Computed values

[HSE06] Al8As6BInSb4 in Pm (remark: doubtful: it includes the strain energy of another functional's geometry): excess enthalpy over a mechanical mixture of R3m BAl4As3Sb2 and R3m InAl4As3Sb2 = -12.52 meV/atom